Computed values

| Crystal | Theory | Remark | Result |
|---|---|---|---|
| the reaction MoF5* → MoF4* + F* on Mo/N-terminated β-Mo2N(001) | harmonic transition-state theory on optB88-vdW//rev-vdW-DF2 | the same calculation in rev-vdW-DF2 missed its lab check on barriers; it probably has a faster way to split | log10(k1/s⁻¹), forward step, T = 200 °C 4.0; log10(k1/s⁻¹), forward step, T = 300 °C 5.6; log10(k1/s⁻¹), forward step, T = 400 °C 6.8; log10 of the site-normalized backward rate constant in s⁻¹ at unit coverages, 300 °C 2.0; log10 of the probability of reaction per surface impingement from the gas at 300 °C 0.0 |
| splitting of Al(CH₃)₃F* into co-products Al(CH₃)₂F* and CH₃* on the (0001) face of ruthenium | harmonic transition-state theory on r2SCAN+rVV10//rev-vdW-DF2 | the same calculation in rev-vdW-DF2 missed its lab check on barriers; a bond is so stretched that an adsorbate may be little more than its pieces; a pose with a barely broken bond is lower; a reactant or product has no intact minimum | log10(k1/s⁻¹), forward step, T = 200 °C 12.0; log10(k1/s⁻¹), forward step, T = 300 °C 12.0; log10(k1/s⁻¹), forward step, T = 400 °C 12.0 |
| splitting of CHCHO* into co-products HCO* and CH* on the (111) face of rhodium | harmonic transition-state theory on rev-vdW-DF2 | this method missed its lab check on barriers | log10(k1/s⁻¹), forward step, T = 200 °C 7.4; log10(k1/s⁻¹), forward step, T = 300 °C 8.3; log10(k1/s⁻¹), forward step, T = 400 °C 9.0; log10 of the site-normalized backward rate constant in s⁻¹ at unit coverages, 300 °C 4.7 |
| surface reaction CN(a) → C(a) + N(a) on the Mo(111) facet | harmonic transition-state theory on optB88-vdW//rev-vdW-DF2 | the same calculation in rev-vdW-DF2 missed its lab check on barriers | log10(k1/s⁻¹), forward step, T = 200 °C 5.0; log10(k1/s⁻¹), forward step, T = 300 °C 6.4; log10(k1/s⁻¹), forward step, T = 400 °C 7.4; log10 of the site-normalized backward rate constant in s⁻¹ at unit coverages, 300 °C 4.5 |
| elementary step CH₃OH* + Cl* → CH₃O* + HCl* on Ir(111) | harmonic transition-state theory on optB88-vdW//rev-vdW-DF2 | the same calculation in rev-vdW-DF2 missed its lab check on barriers | log10 k_fwd (s⁻¹ per site, unit coverages) at 200 °C 1.0; log10 k_fwd (s⁻¹ per site, unit coverages) at 300 °C 3.2; log10 k_fwd (s⁻¹ per site, unit coverages) at 400 °C 4.8; log10 of the site-normalized backward rate constant in s⁻¹ at unit coverages, 300 °C 12.1 |
| the reaction CO2* → CO* + O* on Ni(111) | harmonic transition-state theory on RPBE//rev-vdW-DF2 | - | log10(k1/s⁻¹), forward step, T = 200 °C -0.1; log10(k1/s⁻¹), forward step, T = 300 °C 1.8; log10(k1/s⁻¹), forward step, T = 400 °C 3.2; log10 of the site-normalized backward rate constant in s⁻¹ at unit coverages, 300 °C -0.5; log10 of the probability of reaction per surface impingement from the gas at 300 °C -12.8 |
| cyclo[CH₂CH₂CH₂CH₂CH₂CH₂]* → cyclo[CH₂CH₂CH₂CH₂CH₂CH]* + H* on CsCl-type RuSi(110) with mixed Ru/Si termination | harmonic transition-state theory on RPBE//rev-vdW-DF2 | the reactant is unbound in this method, so this means little | log10(k1/s⁻¹), forward step, T = 200 °C -0.4; log10(k1/s⁻¹), forward step, T = 300 °C 1.8; log10(k1/s⁻¹), forward step, T = 400 °C 3.4 |
| reaction Rh(C2H4)(Cp)* → Rh(Cp)* + C2H4* on Al/Rh-terminated RhAl(110) | harmonic transition-state theory on rev-vdW-DF2 | this method missed its lab check on barriers; no saddle, as the path falls straight to the products | log10(k1/s⁻¹), forward step, T = 200 °C 6.7; log10(k1/s⁻¹), forward step, T = 300 °C 7.9; log10(k1/s⁻¹), forward step, T = 400 °C 8.8; log10 of the site-normalized backward rate constant in s⁻¹ at unit coverages, 300 °C 2.7 |